- rock salt SrSe (space group Fm-3m), -2.4% strain along [110], no Poisson relaxation: DFT (PBE) (remark: doubtful) conduction-band effective mass 0.37 mₑ
- ordered CdS0.5Te0.5 (space group P-4m2): DFT (PBE) conduction-band effective mass 0.07 mₑ
- ordered Sc0.5Al0.5N (space group P4/mmm), -1% axial strain in the [110] direction: GLLB-SC conduction-band effective mass 0.34 mₑ
- TiPdGe (space group F-43m): DFT-LDA conduction-band effective mass 1.14 mₑ